Calculated properties

- MgGeP₂O₈ (No. 12), -2% [001] uniaxial strain: DFT-r2SCAN lattice parameter along the a axis 7.691 angstrom, b-axis lattice constant 5.153 angstrom, cell parameter along the c axis 6.235 angstrom, crystal density 3.856 g/cm3, avg. NN distance r_NN 1.592 angstrom, min. Mg–1NN distance 1.978 angstrom
- PdIrSc₂ (No. 123): DFT-r2SCAN (remark: doubtful: differences from other cells or methods may come from unequal k-meshes, smearings or other settings; without LO-TO splitting) maximum zone-center phonon frequency (no LO-TO splitting) 299 cm^-1